According to r²SCAN on r²SCAN+rVV10 geometries, a Zr atom (bonded to 4 Cl, and to Co and 2 Si of the surface) of intact adsorbed ZrCl4 on clean Si-Co-Si trilayer-terminated CoSi2(111) (adsorbed at an areal density of 0.91/nm²) (remark: at best metastable, as a reacted form is lower) has a Bader charge on Zr in the ground state of 2.13 e, a Bader charge on Zr in the core-hole state, including the charge of the hole of 1.79 e and an extra electrons in the adsorbate's Bader volumes with the core hole relative to the ground state (overestimate of charge transfer) of 1.12.